Compound & Symmetry & System & Method & E$_{strain}$ [meV per atom] & Average of the two in-plane principal stresses (tension taken as positive) [GPa] \\
\hline
Sr3TiRuO7 & I4mm & -1.5% biaxial strain in the (110) plane & SevenNet-l3i5 (machine-learned potential) & 4.798 & -3.913 \\
ordered MoS$_{0.25}$Se$_{1.75}$ & Pm & (001) in-plane biaxial strain of +3% & PET-MAD-S 1.6+D3(BJ) (machine-learned potential) & 20.82 & 5.339 \\